First-principles data

Within HSE06, Y₃Se₂ [R-3c, #167] (remark: doubtful: it includes the strain energy of another functional's geometry) is found to have a formation energy of -1.5 eV per atom. Within PET-OMAD-S (machine-learned potential), RuZr₄ [R-3m, #166] is found to have a formation energy of -0.3 eV per atom. Au₇Pd [Fm-3m, #225] was studied in OFR2, where its formation energy equals 0.0 eV per atom. ordered Sr₄As₀.₅P₂.₅ [I-4, #82] was studied in r²SCAN, where its formation energy equals -1.2 eV per atom.